- one carbon atom introduced into the amorphous Ru$_{80}$P$_{20}$ structure, in a single cell, at the most stable site, nearest Ru atoms at 2.00, 2.01, 2.02, 2.08, 2.10, 2.24 Å, bare DFT energy without ZPE: PBEsol on rescaled r2SCAN geometries (remark: not checked against measurements; a learned potential made the glass) per-atom solution energy at the ground-state site, relative to diamond 0.42 eV
- one nitrogen atom introduced into the amorphous Ru$_{70}$Ta$_{30}$ structure, average over simulation cells, zero-point energy not included: RPBE on rescaled r2SCAN geometries (remark: not checked against measurements; the glass itself settled at a site, which makes this unsure; a most stable site has a host atom moved to another place, and a lower one may have been missed; a learned potential made the glass) dissolution energy per atom from gaseous N$_2$ at the most stable site -0.61 eV